At the vdW-DF2 level, a 2D slab of YbOBr (P4/nmm) (2 layers) (remark: 4f levels left out) shows an electron affinity of 3.49 eV.
At the PBEsol level, neutral In on the Na site (In_Na) (site 1 of 2) in sodium indium bismuth iodide Na₂InBiI₆ (R3) (40-atom cell) shows a computed widest gap near the Fermi level of 1.279 eV and a computed gap between filled and empty levels of 1.279 eV.
At the rev-vdW-DF2 level, the (001) surface plane of hafnium niobium carbide Hf₂Nb₂C₃ (C2/m) (5.3 Å film) shows a work function of 3.81 eV.
At the r2SCAN level, the Ba-Rh-Zn compound BaRh₂Zn₂ (I4/mmm) shows a density of states within about 0.4 eV of the Fermi level of 0.465 states/eV per atom.
At the HISS level, the (0001) surface plane of Sc-Rh-Ga compound Sc₄Rh₂Ga (R3̄m) (14.5 Å film) (remark: doubtful: it includes the strain energy of another functional's geometry) shows a surface energy of 1.12 J/m2.
According to r2SCAN, the (101̄1) surface plane of Ta-Zn compound Ta₆Zn₇ (R3̄m) (8.5 Å film) has a mean distance to the nearest neighbour of 2.594 Å, a distance between the film's outermost nuclei of 8.020 Å and a shortest distance between two atoms of 2.447 Å.
According to r2SCAN+rVV10, Mo on the Mg site (Mo_Mg) (site 2 of 3) in wadsleyite (Mg₂SiO₄) (1 in 16) has a net spin moment of the cell of 2 μB.
According to optB88-vdW, Ga on the Al site (Ga_Al) (site 1 of 2) in ordered In₁.₅Al₀.₅O₃ (R3̄) (1 in 4) has a computed widest gap near the Fermi level of 1.619 eV and a computed gap between filled and empty levels of 1.619 eV.
At the r2SCAN level, the (101̄0) surface plane of Pd-Ni compound PdNi₅ (P3̄m1) (11.0 Å film) shows a computed band gap of 0.00 eV.
According to PBEsol, the Mn-Pt-Ni compound MnPt₂Ni₉ (P3̄m1) has a density of states within about 0.4 eV of the Fermi level of 1.329 states/eV per atom, a spin polarisation near the Fermi level of -35.74 %, a shear modulus (Hill average) of 99.87 GPa, a Young's modulus (Hill average) of 260.4 GPa, an elastic constant C11 of 388.8 GPa and an elastic constant C12 of 156.9 GPa.
At the PET-OMat-S (machine-learned potential) level, the gold tin antimonide AuSn₃Sb (P2₁/c) shows a formation energy of -0.02 eV/atom.
According to LAK, VGeO4 (I41md) (remark: doubtful: it includes the strain energy of another functional's geometry) has a formation energy of -2.30 eV/atom.
At the PBEsol level, the Fe-Mn-Co compound Fe₆Mn₂Co (R3̄) shows a volume of 10.8 Å³/atom.
According to vdW-DF3-opt2, a neutral Sc vacancy (V_Sc) (next to 3 P and 3 S) in Sc₆P₂S₃O (P1̄) (36-atom cell) has a density of states within about 0.4 eV of the Fermi level of 0.373 states/eV per atom.
According to r2SCAN+rVV10, Mn on the Te site (Mn_Te) (4-fold site) in gallium telluride Ga₂Te₅ (I4/m) (1 in 20) has a substitution energy of -0.34 eV.
At the r2SCAN level, a neutral Cl vacancy (site 1 of 3) in Cs2AgCl3 (Pnma) (48-atom cell) shows a computed widest gap near the Fermi level of 2.262 eV and a computed gap between filled and empty levels of 0.867 eV.